Relaxed structures from a DFT study of interstitial Cu at the Al core of the 30° Shockley partial in AlAs (F-43m)

They can include metastable forms and reference structures, such as a clean host or a free molecule. Learned potentials proposed many of the starting structures, and made any amorphous part.

The defect in the dipole's cell (Al288As288Cu, charge +1), relaxed in r2SCAN:
577
Lattice="21.4726 -19.6914 0.9582 20.3661 19.6914 -0.876 0 0 16.0645" pbc="T T T"
As 12.511 9.422 -0.379
Al 14.848 10.232 -0.257
Al 28.765 10.238 -0.308
As 17.215 6.145 -0.206
As 24.182 6.133 -0.171
Al 19.54 6.954 -0.172
Al 26.49 6.951 -0.223
As 19.512 9.412 -0.188
As 26.462 9.405 -0.23
Al 21.832 10.225 -0.181
As 14.875 12.699 -0.236
Al 17.21 13.51 -0.16
Al 24.147 13.499 -0.177
As 21.941 2.857 -0.09
Al 17.284 3.69 -0.138
Al 24.248 3.677 -0.112
As 21.833 12.684 -0.148
As 17.274 15.973 -0.072
As 24.17 15.958 -0.102
Al 15.236 0.419 0.038
Al 22.062 0.401 0.031
Al 19.61 16.806 -0.048
As 12.992 -0.458 0.126
Al 26.902 -2.865 0.225
Al 13.014 -2.921 0.281
As 29.334 -6.955 0.382
As 31.666 -3.607 0.367
Al 10.742 -6.306 0.466
Al 31.662 -6.096 0.471
As 10.777 -3.895 0.471
As 8.4 -7.013 0.595
Al 6.102 -2.9 0.711
Al 34.009 -2.833 0.766
As 6.15 -0.427 0.85
Al 3.912 0.446 0.956
As 41.283 -0.422 1.061
As 34.156 -0.342 1.135
Al 38.99 0.419 1.123
As 4.238 2.888 1.206
Al 6.598 3.689 1.272
As 6.655 6.149 1.373
Al 34.58 3.792 1.473
As 34.591 6.228 1.511
Al 9 6.937 1.554
Al 11.346 10.267 1.607
As 11.44 2.822 1.664
As 32.243 3.088 1.653
As 13.706 6.143 1.708
Al 29.943 7.019 1.674
As 29.936 9.46 1.685
As 9.597 -0.613 1.756
Al 13.763 3.683 1.784
Al 27.706 3.691 1.843
As 20.705 6.135 1.844
As 27.657 6.148 1.78
Al 23.021 6.95 1.838
Al 16.037 6.959 1.789
As 16.02 9.42 1.763
As 22.991 9.406 1.824
Al 18.349 10.231 1.818
Al 25.304 10.22 1.787
As 25.298 12.675 1.815
As 30.05 -0.437 1.939
As 18.455 2.864 1.893
As 25.412 2.858 1.902
Al 20.773 3.679 1.907
As 18.363 12.693 1.85
Al 20.687 13.51 1.87
Al 23.06 16.804 1.933
As 23.249 -0.421 2.041
Al 25.552 0.402 2.01
As 20.739 15.971 1.954
As 16.302 -0.412 2.102
Al 11.786 0.407 2.054
Al 18.605 0.412 2.055
As 18.773 -16.811 2.212
Al 21.089 -15.98 2.17
As 21.148 -13.521 2.247
As 21.076 -3.689 2.181
Al 16.436 -2.868 2.21
Al 23.392 -2.875 2.185
Al 16.541 -12.673 2.308
Al 23.471 -12.704 2.255
As 16.533 -10.223 2.333
As 23.491 -10.244 2.282
Al 18.849 -9.413 2.286
Al 25.819 -9.431 2.325
As 18.822 -6.958 2.268
As 25.808 -6.97 2.297
Al 21.138 -6.145 2.251
As 14.137 -3.703 2.308
As 28.09 -3.692 2.274
Al 30.411 -2.844 2.317
Al 14.18 -6.162 2.352
Al 28.135 -6.152 2.367
Al 9.563 -3.014 2.397
Al 32.15 0.687 2.364
As 30.495 -10.275 2.467
Al 11.892 -9.445 2.468
As 11.879 -6.999 2.498
As 32.836 -6.942 2.51
Al 7.239 -6.206 2.615
Al 35.174 -6.137 2.706
As 7.253 -3.755 2.668
Al 7.501 0.417 2.736
As 35.22 -3.657 2.776
Al 37.585 -2.874 2.89
As 2.842 -0.423 2.973
Al 0.553 0.422 3.029
As 37.781 -0.413 3.085
Al 35.49 0.43 3.182
As 7.819 2.826 3.265
As 35.664 2.89 3.446
Al 33.433 7.004 3.548
Al 10.189 3.594 3.606
As 10.182 6.079 3.59
As 12.511 9.422 3.638
Al 31.103 3.823 3.743
As 31.104 6.251 3.67
Al 12.511 6.944 3.693
Al 28.776 10.248 3.709
As 28.867 2.85 3.84
As 14.942 2.86 3.832
As 17.21 6.137 3.811
As 24.189 6.137 3.844
Al 19.537 6.951 3.846
Al 26.497 6.961 3.794
As 19.514 9.411 3.827
As 26.469 9.416 3.786
Al 14.843 10.247 3.753
Al 21.835 10.227 3.836
As 14.86 12.719 3.771
Al 24.163 13.509 3.839
As 21.945 2.859 3.925
Al 17.274 3.679 3.883
Al 24.25 3.68 3.905
As 21.846 12.689 3.867
Al 17.198 13.519 3.855
As 17.249 15.982 3.943
As 24.218 15.974 3.912
Al 22.09 0.404 4.04
Al 28.965 0.372 3.989
Al 19.585 16.807 3.968
As 19.792 -0.417 4.056
As 26.67 -0.428 4.056
Al 15.082 0.412 4.077
As 22.228 -16.809 4.172
Al 17.615 -15.979 4.229
Al 24.558 -15.98 4.18
As 17.605 -3.693 4.214
As 24.568 -3.699 4.215
Al 19.911 -2.872 4.181
As 12.745 -0.426 4.191
As 17.671 -13.518 4.301
As 24.629 -13.52 4.266
Al 19.99 -12.698 4.262
Al 26.962 -12.706 4.33
As 20.001 -10.239 4.291
As 26.995 -10.241 4.346
Al 22.323 -9.424 4.287
As 15.352 -6.971 4.343
As 22.303 -6.966 4.267
Al 24.627 -6.156 4.292
Al 17.661 -6.149 4.279
Al 12.955 -2.88 4.302
Al 26.888 -2.876 4.251
As 13.067 -10.249 4.444
Al 15.375 -9.423 4.354
As 29.341 -6.948 4.398
As 31.7 -3.591 4.384
Al 29.33 -9.425 4.451
Al 10.687 -6.146 4.491
Al 31.67 -6.084 4.486
As 10.643 -3.656 4.502
As 8.393 -6.992 4.612
Al 6.175 -2.9 4.723
Al 34.076 -2.85 4.81
As 6.437 -0.433 4.816
Al 4.097 0.414 4.941
Al 32.274 0.672 4.951
As 41.198 -0.418 5.081
Al 38.901 0.42 5.146
As 34.42 -0.435 5.221
As 4.269 2.871 5.213
Al 6.616 3.678 5.271
As 6.664 6.142 5.377
Al 34.569 3.775 5.489
As 34.595 6.215 5.537
Al 9.004 6.937 5.562
Al 11.344 10.268 5.622
As 11.396 2.792 5.705
As 32.285 3.001 5.691
As 13.693 6.124 5.727
Al 29.948 7.014 5.702
As 29.937 9.456 5.703
Al 13.739 3.658 5.809
Al 27.705 3.689 5.84
As 27.658 6.147 5.793
Al 16.028 6.951 5.801
As 16.015 9.416 5.77
As 22.991 9.404 5.84
Al 18.345 10.229 5.829
Al 25.305 10.214 5.805
As 25.293 12.668 5.837
As 18.462 2.864 5.907
As 25.408 2.858 5.918
Al 20.779 3.679 5.923
As 20.708 6.135 5.86
Al 23.024 6.947 5.853
As 18.362 12.691 5.857
Al 20.687 13.511 5.879
Al 23.063 16.81 5.932
As 30.266 -0.37 5.976
Al 18.62 0.411 6.039
Al 25.52 0.401 6.048
As 20.742 15.973 5.954
As 16.323 -0.419 6.055
As 23.226 -0.425 6.073
As 18.743 -16.811 6.223
Al 21.067 -15.98 6.184
As 21.072 -3.691 6.204
Al 16.436 -2.874 6.21
Al 23.387 -2.878 6.205
As 21.14 -13.521 6.263
Al 16.538 -12.677 6.326
Al 23.464 -12.697 6.272
As 23.491 -10.237 6.298
Al 18.847 -9.415 6.306
Al 25.82 -9.424 6.344
As 18.819 -6.96 6.291
As 25.817 -6.961 6.313
Al 21.136 -6.148 6.271
As 14.139 -3.712 6.286
As 28.118 -3.67 6.286
Al 30.445 -2.806 6.324
Al 11.655 0.392 6.272
As 16.533 -10.226 6.356
As 11.881 -7.007 6.445
Al 14.183 -6.168 6.352
Al 28.147 -6.136 6.383
As 30.496 -10.277 6.481
Al 11.893 -9.452 6.453
As 32.834 -6.943 6.527
Al 7.235 -6.221 6.646
Al 9.535 -3.012 6.635
Al 35.175 -6.153 6.742
As 7.231 -3.774 6.724
As 35.222 -3.688 6.837
Al 37.577 -2.875 6.924
As 2.866 -0.413 6.912
Al 0.567 0.423 6.989
Al 7.368 0.441 6.958
As 37.762 -0.415 7.16
As 9.539 -0.605 7.255
Al 35.467 0.444 7.28
As 7.781 2.861 7.302
As 35.665 2.899 7.476
Al 10.166 3.612 7.636
As 10.173 6.09 7.609
Al 33.427 7.012 7.564
Al 31.116 3.763 7.711
As 31.115 6.209 7.685
Al 12.506 6.946 7.709
As 12.511 9.421 7.653
Al 28.771 10.225 7.73
As 14.964 2.862 7.844
As 17.214 6.147 7.824
Al 26.498 6.946 7.813
As 19.51 9.413 7.842
As 26.465 9.4 7.804
Al 14.848 10.231 7.771
Al 21.831 10.226 7.85
As 14.875 12.695 7.789
Al 29.023 0.433 7.937
As 21.946 2.857 7.945
As 28.854 2.882 7.851
Al 17.283 3.691 7.894
Al 24.256 3.676 7.926
As 24.187 6.132 7.864
Al 19.539 6.956 7.859
As 21.831 12.685 7.882
Al 17.208 13.511 7.869
Al 24.146 13.5 7.855
As 24.168 15.959 7.928
As 26.726 -0.415 8.042
As 17.275 15.972 7.953
Al 19.609 16.807 7.982
As 19.755 -0.414 8.081
Al 15.236 0.419 8.071
Al 22.063 0.401 8.066
As 22.229 -16.81 8.174
Al 24.562 -15.983 8.181
As 17.587 -3.687 8.233
As 24.58 -3.691 8.229
Al 19.897 -2.869 8.198
As 12.992 -0.459 8.158
Al 17.611 -15.979 8.253
As 17.673 -13.519 8.32
As 24.63 -13.523 8.272
Al 19.989 -12.698 8.281
Al 26.966 -12.718 8.339
As 20.005 -10.239 8.308
Al 22.325 -9.423 8.305
As 22.309 -6.964 8.283
Al 24.633 -6.15 8.306
Al 17.649 -6.145 8.297
Al 13.013 -2.922 8.313
Al 26.902 -2.866 8.259
As 26.995 -10.25 8.36
Al 15.364 -9.419 8.372
As 15.336 -6.963 8.363
As 29.338 -6.953 8.414
As 31.688 -3.6 8.403
As 13.049 -10.227 8.463
Al 29.329 -9.431 8.466
Al 10.742 -6.309 8.5
Al 31.666 -6.088 8.504
As 10.777 -3.897 8.504
As 8.402 -7.023 8.63
Al 6.1 -2.899 8.742
Al 34.043 -2.824 8.842
As 6.148 -0.427 8.879
Al 3.909 0.446 8.984
As 41.282 -0.421 9.086
Al 38.986 0.415 9.144
As 34.208 -0.375 9.233
As 4.237 2.888 9.236
Al 6.597 3.688 9.303
As 6.654 6.149 9.404
Al 34.554 3.757 9.517
As 34.589 6.203 9.549
Al 8.999 6.936 9.585
Al 11.344 10.264 9.639
As 11.439 2.821 9.696
As 32.248 3.018 9.715
As 13.705 6.142 9.739
Al 29.962 6.988 9.717
As 29.943 9.437 9.723
As 9.595 -0.613 9.787
Al 13.762 3.683 9.816
As 27.665 6.14 9.817
Al 16.037 6.957 9.82
As 16.02 9.418 9.793
Al 18.348 10.231 9.848
Al 25.304 10.219 9.817
As 25.296 12.675 9.846
As 18.455 2.865 9.924
As 25.425 2.857 9.939
Al 20.772 3.68 9.939
Al 27.726 3.683 9.881
As 20.704 6.136 9.875
Al 23.021 6.95 9.868
As 22.989 9.407 9.855
As 18.363 12.691 9.88
Al 20.686 13.51 9.901
As 30.084 -0.431 9.975
Al 25.559 0.401 10.045
As 20.739 15.971 9.983
Al 23.059 16.804 9.964
As 16.302 -0.413 10.134
As 23.254 -0.421 10.075
Al 11.785 0.407 10.086
Al 18.604 0.412 10.088
As 18.763 -16.814 10.235
Al 21.079 -15.982 10.198
As 21.076 -3.69 10.213
Al 16.435 -2.869 10.243
Al 23.392 -2.876 10.217
As 21.145 -13.523 10.278
Al 16.532 -12.683 10.341
Al 23.469 -12.705 10.286
As 23.49 -10.245 10.314
Al 18.846 -9.417 10.318
As 18.821 -6.961 10.301
As 25.809 -6.97 10.329
Al 21.137 -6.147 10.283
As 14.137 -3.705 10.341
As 28.094 -3.692 10.305
Al 30.417 -2.84 10.341
Al 32.22 0.658 10.332
As 16.531 -10.23 10.366
Al 25.818 -9.431 10.357
Al 14.179 -6.164 10.384
Al 28.137 -6.151 10.398
Al 9.562 -3.014 10.428
As 30.494 -10.277 10.499
Al 11.892 -9.45 10.502
As 11.878 -7.003 10.531
As 32.838 -6.947 10.542
Al 7.237 -6.206 10.645
Al 35.183 -6.166 10.746
As 7.252 -3.755 10.699
As 35.245 -3.704 10.822
Al 7.498 0.417 10.767
Al 37.598 -2.888 10.927
As 2.845 -0.423 11.002
As 37.831 -0.432 11.129
Al 0.556 0.422 11.055
Al 35.536 0.373 11.208
As 7.818 2.826 11.297
As 35.677 2.854 11.477
Al 10.188 3.593 11.638
As 10.181 6.077 11.622
Al 33.435 6.997 11.577
As 31.116 6.218 11.73
Al 12.51 6.941 11.725
As 12.511 9.418 11.67
Al 28.775 10.249 11.733
Al 31.145 3.777 11.768
As 17.209 6.137 11.843
Al 26.496 6.961 11.822
As 26.468 9.416 11.816
Al 14.846 10.233 11.79
As 14.867 12.7 11.812
As 28.888 2.848 11.889
As 14.941 2.86 11.864
Al 17.273 3.679 11.915
Al 24.251 3.68 11.933
As 24.188 6.137 11.875
Al 19.535 6.952 11.877
As 19.512 9.411 11.859
Al 21.834 10.228 11.867
As 21.844 12.69 11.898
Al 17.202 13.509 11.891
Al 24.162 13.51 11.87
As 24.216 15.975 11.943
Al 28.987 0.373 12.018
As 21.945 2.859 11.955
As 17.259 15.97 11.98
Al 19.592 16.803 12.003
As 19.791 -0.417 12.087
As 26.686 -0.427 12.089
Al 15.081 0.412 12.109
Al 22.089 0.404 12.07
As 22.226 -16.809 12.198
Al 24.557 -15.98 12.21
As 17.605 -3.694 12.246
As 24.569 -3.698 12.246
Al 19.911 -2.872 12.213
As 12.744 -0.426 12.222
Al 17.613 -15.987 12.259
As 17.673 -13.525 12.332
As 24.628 -13.521 12.297
Al 19.989 -12.701 12.294
As 20.001 -10.241 12.323
Al 22.322 -9.425 12.319
As 22.303 -6.966 12.299
Al 24.628 -6.156 12.323
Al 17.66 -6.15 12.311
Al 12.955 -2.88 12.333
Al 26.889 -2.876 12.279
Al 26.962 -12.707 12.361
As 26.995 -10.242 12.378
Al 15.375 -9.426 12.386
As 15.352 -6.973 12.376
As 29.342 -6.948 12.429
As 31.704 -3.592 12.413
As 13.068 -10.255 12.478
Al 29.33 -9.426 12.483
Al 10.686 -6.145 12.522
Al 31.672 -6.085 12.516
As 10.642 -3.655 12.533
As 8.392 -6.991 12.641
Al 6.173 -2.898 12.753
Al 34.089 -2.879 12.833
As 6.436 -0.432 12.848
Al 32.299 0.614 12.936
Al 4.096 0.414 12.973
As 41.223 -0.424 13.118
Al 38.934 0.417 13.178
As 4.268 2.871 13.244
As 34.459 -0.47 13.25
Al 6.615 3.678 13.302
As 6.663 6.142 13.409
Al 34.611 3.769 13.514
As 34.599 6.209 13.567
Al 9.004 6.936 13.595
As 11.395 2.791 13.737
Al 29.937 7.03 13.721
As 29.933 9.468 13.731
Al 11.344 10.265 13.654
As 32.336 2.946 13.805
Al 13.739 3.658 13.842
As 13.693 6.123 13.76
As 27.653 6.15 13.824
Al 16.028 6.948 13.837
As 16.016 9.411 13.809
Al 25.302 10.216 13.834
As 18.46 2.864 13.938
As 25.405 2.859 13.948
Al 27.699 3.693 13.866
As 20.706 6.135 13.891
Al 23.022 6.948 13.882
As 22.989 9.405 13.871
Al 18.346 10.226 13.864
As 18.365 12.688 13.894
As 25.292 12.67 13.868
Al 20.689 13.509 13.913
As 30.281 -0.373 14.024
Al 20.776 3.679 13.953
As 20.745 15.971 13.991
Al 23.065 16.809 13.966
As 16.323 -0.419 14.086
As 23.226 -0.424 14.102
Al 18.619 0.411 14.07
Al 25.52 0.402 14.073
Al 21.076 -15.98 14.215
As 21.073 -3.691 14.236
Al 16.436 -2.874 14.241
Al 23.388 -2.878 14.236
As 18.756 -16.813 14.251
As 21.143 -13.521 14.294
Al 23.466 -12.697 14.303
As 23.492 -10.237 14.33
Al 18.848 -9.415 14.337
As 18.819 -6.96 14.323
As 25.816 -6.961 14.345
Al 21.136 -6.148 14.302
As 14.139 -3.711 14.318
As 28.114 -3.672 14.316
Al 11.655 0.393 14.305
Al 16.543 -12.679 14.355
As 16.533 -10.227 14.387
Al 25.821 -9.424 14.375
Al 14.183 -6.167 14.382
Al 28.146 -6.138 14.412
Al 30.44 -2.812 14.351
As 30.495 -10.278 14.513
Al 11.891 -9.448 14.48
As 11.881 -7.004 14.476
As 32.833 -6.946 14.559
Al 7.233 -6.217 14.674
Al 9.534 -3.01 14.666
Al 35.177 -6.168 14.776
As 7.23 -3.771 14.755
As 35.229 -3.702 14.866
As 2.872 -0.414 14.949
Al 37.584 -2.886 14.957
Al 0.576 0.422 15.029
Al 7.367 0.441 14.991
As 37.799 -0.426 15.193
As 9.539 -0.604 15.289
Al 35.52 0.439 15.264
As 7.78 2.861 15.334
As 35.699 2.901 15.509
As 10.173 6.091 15.641
Al 33.432 7.024 15.586
Al 10.165 3.612 15.668
Al 31.076 3.823 15.732
As 31.108 6.254 15.707
Al 12.507 6.946 15.742
As 14.965 2.862 15.877
As 28.843 2.887 15.881
Al 29.013 0.436 15.964
Cu 32.849 1.395 15.953
As 19.754 -0.414 16.112
As 26.719 -0.412 16.07
As 22.233 -16.809 16.208
Al 24.565 -15.983 16.215
Al 19.898 -2.869 16.23
Al 17.649 -15.971 16.286
As 24.631 -13.523 16.305
Al 19.997 -12.694 16.313
As 20.007 -10.236 16.34
Al 22.328 -9.421 16.337
As 22.31 -6.962 16.315
Al 17.651 -6.143 16.328
Al 24.633 -6.149 16.338
As 17.587 -3.686 16.264
As 24.58 -3.69 16.26
As 17.68 -13.513 16.352
Al 26.967 -12.718 16.371
As 26.995 -10.25 16.392
Al 15.367 -9.415 16.401
As 15.337 -6.96 16.394
As 13.049 -10.218 16.491
Al 29.328 -9.432 16.498
